Within r2SCAN, Sr2Ir6TlGe2Si2As2 (I4/mmm) is found to have an atomic volume of 20 Å^3/atom.
Within r2SCAN, ordered Ta0.75Nb0.25As (Pmm2) is found to have a G of 103 GPa and an elastic modulus of 260 GPa.
Within r2SCANh, Ag15Pd2Ir15S32 (silver palladium iridium sulfide) (R-3m) is found to have a computed energy gap including spin-orbit interaction of 0.99 eV, a ρ of 7.65 g/cm3 and an energy above the lowest-energy combination of other phases of 23 meV/atom.
Ge3MoTe3O2F16 (C2) was studied in r2SCAN+D4, where its G equals 11 GPa and its elastic modulus equals 29 GPa.
Cu3In3Al2As2Se6 (I-43m) was studied in r2SCAN+rVV10, where its magnetization M equals 0.0 μ_B/atom.
vanadium monosulfide (P63/mmc) was studied in r2SCAN+rVV10, where its K_0 equals 100 GPa.
Within HSE06, ThAl4C4 (thorium aluminum carbide) (P-3m1) is found to have a computed E_gap of 0.3 eV.
Within r2SCAN+U, Ba2Fe2GeO7 (P212121) is found to have a K_0 of 83 GPa.
The (001) facet of Er-Cu-Al compound Er6Cu2Al (Immm) was studied in r2SCAN, where its surface energy per unit area equals 1.3 J/m2.
Within RPBE, the (0001) facet of Mo3Ga2N2 (molybdenum gallium nitride) (P-6m2) is found to have a ΔE_H (RPBE) of -0.06 eV.
Within RPA on RPBE's orbitals, for r2SCAN+rVV10's lowest face, TaWN (tantalum tungsten nitride) (P4/nmm) is found to have a surface formation energy calculated within the random-phase approximation (RPA) of 1.86 J/m2.
Within HSE06, as a correction to r2SCAN+rVV10, the (10-12) facet of InAlTeO6 (P-31c) (remark: about 1.0 eV less on a face of like energy) is found to have a HSE06 ionization potential of 9.21 eV and an electron affinity χ of the lowest-energy surface calculated with HSE06 of 5.20 eV.
Within r2SCAN, OsRh31Ge16 (Pm) is found to have a K_0 of 223 GPa.
BiSb4(N2)(N3)11 (P1) was studied in r2SCAN+rVV10, where its ρ equals 3.16 g/cm3, its energy above the lowest-energy combination of other phases equals 624 meV/atom and its cohesive energy per atom equals 3.94 eV/atom.
The (105) facet of V2Tc2Si (vanadium technetium silicide) (I4/mmm) was studied in r2SCAN, where its vacuum work function equals 4.8 eV.
Within r2SCAN, Bi2ZnO6 (bismuth zinc oxide) (P42/mnm) is found to have a ρ of 8.35 g/cm3, an energy above the lowest-energy combination of other phases of 48 meV/atom, a cohesive energy per atom of 3.62 eV/atom and an electronic density of states at the Fermi level N(E_F) of 0.04 per eV per atom.